Simulation summary

cubic AgSe (F-43m) by MS2 -> density of states within about 0.2 eV of the Fermi level 0.868 states/eV per atom, mean Fermi velocity 5.169 10⁵ m/s
orthorhombic NiPdSi2 (Pmn21), +1% [001] uniaxial strain by LDA (remark: doubtful) -> density of states within about 0.2 eV of the Fermi level 0.249 states/eV per atom